Computed values

We ran MACE-MPA-0 (machine-learned potential) on a neutral vacant W site (VW) (next to 3 Mo and 5 W) in TaW4Mo (P2_1/m, #11) (24-atom cell, from the pure elements) and found that its ΔEf is 4.01 eV. We ran r²SCAN on Zr replacing Y (ZrY) in cubic Laves phase YCo2 (Fd-3m, #227) (1 in 8) and found that its substitution energy E_sub is -0.23 eV. When a (110) surface slab of Pb3SnSe4 (about 12 Å thick ({100} on the underlying cubic axes)) is calculated with HSE, the CBM depth below vacuum is 3.21 eV. When Mg replacing Zn (MgZn) in cubic ZnO2 (1 in 16) is calculated with GGA-PBEsol, the substitution energy E_sub is -2.89 eV. We ran GGA-PBEsol on Ru replacing Ir (RuIr) in TiIrPdCu (F-43m, #216) (1 in 8) and found that its density of electronic states g(E) within roughly 0.4 eV on either side of the Fermi level is 0.358 states/eV per atom. When BaZn2AsSb (P4/nmm) is calculated with GGA-PBEsol, the formation energy per atom is -0.54 eV per atom. When the AuO (110) surface (P2_1/c, #14) (10.9 Å film) is calculated with HISS, the ionisation energy is 7.21 eV. We ran DFT-LDA on a 2D form of MgBrAt (C2/m, #12) (1 layer) and found that its ionisation energy is 6.33 eV.